| Formula | Space group | Theory | Result |
|---|---|---|---|
| V3Se4S2 | P-6m2, hexagonal | r2SCAN+rVV10 | mean Bader basin volume (V) 9.5 Å³; mean Bader basin volume (Se) 26.4 Å³; mean Bader basin volume (S) 23.4 Å³ |
| SnSb2F8 | C2/m | r2SCAN+rVV10 | mean Bader basin volume (Sn) 22.4 Å³; mean Bader basin volume (Sb) 17.9 Å³; mean Bader basin volume (F) 15.2 Å³ |
| Nb2RhCu | P4/mmm, tetragonal | DFT (r2SCAN) | mean Bader basin volume (Nb) 14.3 Å³; mean Bader basin volume (Rh) 18.4 Å³; mean Bader basin volume (Cu) 13.6 Å³ |
| K2PbCdI6 | R3, rhombohedral | r2SCAN+rVV10 | mean Bader basin volume (K) 23.4 Å³; mean Bader basin volume (Pb) 26.7 Å³; mean Bader basin volume (Cd) 18.9 Å³; mean Bader basin volume (I) 53.2 Å³ |
| BaCeAg2Cl8 | P-1 | r2SCAN+rVV10 | mean Bader basin volume (Ag) 20.2 Å³; mean Bader basin volume (Ba) 25.9 Å³; mean Bader basin volume (Ce) 18.1 Å³; mean Bader basin volume (Cl) 28.7 Å³ |
| CrFeNi2 | P4/mmm, tetragonal | DFT (r2SCAN) | mean Bader basin volume (Cr) 10.2 Å³; mean Bader basin volume (Fe) 11.3 Å³; mean Bader basin volume (Ni) 12.1 Å³ |
| Rb4YAc3Se8 | R-3m | r2SCAN+rVV10 | mean Bader basin volume (Rb) 29.4 Å³; mean Bader basin volume (Y) 16.2 Å³; mean Bader basin volume (Ac) 26.0 Å³; mean Bader basin volume (Se) 42.5 Å³ |
| Ba2La3Se6 | C2/m, monoclinic | r2SCAN+rVV10 | mean Bader basin volume (Ba) 28.7 Å³; mean Bader basin volume (La) 22.8 Å³; mean Bader basin volume (Se) 40.6 Å³ |
| SrPdZn | P-6m2, hexagonal | DFT (r2SCAN) | mean Bader basin volume (Sr) 20.0 Å³; mean Bader basin volume (Pd) 30.0 Å³; mean Bader basin volume (Zn) 22.0 Å³ |
| FrHPo | Amm2 | r2SCAN+rVV10 | mean Bader basin volume (Fr) 46.3 Å³; mean Bader basin volume (H) 8.7 Å³; mean Bader basin volume (Po) 54.2 Å³ |
| Sr2AgAu3Ga4 | P-4m2, tetragonal | DFT (r2SCAN) | mean Bader basin volume (Sr) 19.0 Å³; mean Bader basin volume (Ag) 22.2 Å³; mean Bader basin volume (Au) 27.8 Å³; mean Bader basin volume (Ga) 17.6 Å³ |
| SrZrNbIr2 | I-4m2, tetragonal | DFT (r2SCAN) | mean Bader basin volume (Sr) 18.5 Å³; mean Bader basin volume (Zr) 14.9 Å³; mean Bader basin volume (Nb) 17.0 Å³; mean Bader basin volume (Ir) 30.1 Å³ |
| FeRh5Zn4 | P4/mmm, tetragonal | DFT (r2SCAN) | mean Bader basin volume (Fe) 9.9 Å³; mean Bader basin volume (Rh) 16.2 Å³; mean Bader basin volume (Zn) 10.5 Å³ |
| LaPt3Si2 | C2/m, monoclinic | DFT (r2SCAN) | mean Bader basin volume (La) 20.5 Å³; mean Bader basin volume (Pt) 21.5 Å³; mean Bader basin volume (Si) 11.8 Å³ |
| La4AlSi3 | Pmm2 | DFT (r2SCAN) | mean Bader basin volume (La) 26.3 Å³; mean Bader basin volume (Al) 22.9 Å³; mean Bader basin volume (Si) 29.0 Å³ |
| Mg2HfRh4Ga | P4/mmm, tetragonal | DFT (r2SCAN) | mean Bader basin volume (Mg) 5.0 Å³; mean Bader basin volume (Hf) 12.6 Å³; mean Bader basin volume (Rh) 20.9 Å³; mean Bader basin volume (Ga) 12.8 Å³ |
| DyPd2Ge | Pnma, orthorhombic | DFT (r2SCAN) | mean Bader basin volume (Dy) 16.2 Å³; mean Bader basin volume (Pd) 19.9 Å³; mean Bader basin volume (Ge) 16.3 Å³ |
| U3Sb4 | I-43d | r2SCAN+rVV10 | mean Bader basin volume (U) 23.1 Å³; mean Bader basin volume (Sb) 31.5 Å³ |
| Na2MgRhO4 | P2/m, monoclinic | DFT (r2SCAN) | mean Bader basin volume (Na) 7.5 Å³; mean Bader basin volume (Mg) 4.5 Å³; mean Bader basin volume (Rh) 11.3 Å³; mean Bader basin volume (O) 13.4 Å³ |
| dinickel nitride | P4/mmm, tetragonal | DFT (r2SCAN) | mean Bader basin volume (Ni) 10.0 Å³; mean Bader basin volume (N) 8.1 Å³ |
| KBa2PaO5 | Immm, orthorhombic | DFT (r2SCAN) | mean Bader basin volume (K) 23.3 Å³; mean Bader basin volume (Ba) 26.2 Å³; mean Bader basin volume (Pa) 15.6 Å³; mean Bader basin volume (O) 17.9 Å³ |
| YSc2Al3 | P4/mmm, tetragonal | DFT (r2SCAN) | mean Bader basin volume (Y) 17.5 Å³; mean Bader basin volume (Sc) 12.7 Å³; mean Bader basin volume (Al) 26.7 Å³ |
| SnP3O9 | P-6c2, hexagonal | DFT (r2SCAN) | mean Bader basin volume (Sn) 13.5 Å³; mean Bader basin volume (P) 2.9 Å³; mean Bader basin volume (O) 17.2 Å³ |
| Sr3CdRhO6 | R-3c | DFT (r2SCAN) | mean Bader basin volume (Sr) 16.1 Å³; mean Bader basin volume (Cd) 15.8 Å³; mean Bader basin volume (Rh) 10.5 Å³; mean Bader basin volume (O) 13.4 Å³ |
| Ca2La | Cm, monoclinic | DFT (r2SCAN) | mean Bader basin volume (Ca) 26.7 Å³; mean Bader basin volume (La) 64.8 Å³ |
| YFe2 | I41/amd, tetragonal | DFT (r2SCAN) | mean Bader basin volume (Y) 15.3 Å³; mean Bader basin volume (Fe) 17.3 Å³ |
| Ta3V2W4 | P-3m1, trigonal | DFT (r2SCAN) | mean Bader basin volume (Ta) 15.4 Å³; mean Bader basin volume (V) 10.6 Å³; mean Bader basin volume (W) 19.0 Å³ |
| ZrMnNiAl5 | I4mm, tetragonal | DFT (r2SCAN) | mean Bader basin volume (Zr) 16.5 Å³; mean Bader basin volume (Mn) 17.7 Å³; mean Bader basin volume (Ni) 19.7 Å³; mean Bader basin volume (Al) 13.2 Å³ |
| Zr3Co2PtAl3 | P-62m, hexagonal | DFT (r2SCAN) | mean Bader basin volume (Zr) 14.5 Å³; mean Bader basin volume (Co) 21.2 Å³; mean Bader basin volume (Pt) 30.6 Å³; mean Bader basin volume (Al) 10.8 Å³ |
| Rh3Ir | Cmmm, orthorhombic | DFT (r2SCAN) | mean Bader basin volume (Rh) 13.4 Å³; mean Bader basin volume (Ir) 15.1 Å³ |
| Lu3Ru2Hg | P4/mmm, tetragonal | DFT (r2SCAN) | mean Bader basin volume (Lu) 14.6 Å³; mean Bader basin volume (Ru) 24.1 Å³; mean Bader basin volume (Hg) 28.2 Å³ |
| Na3BiCd2O6 | C2/m, monoclinic | DFT (r2SCAN) | mean Bader basin volume (Na) 8.2 Å³; mean Bader basin volume (Bi) 12.7 Å³; mean Bader basin volume (Cd) 14.6 Å³; mean Bader basin volume (O) 15.0 Å³ |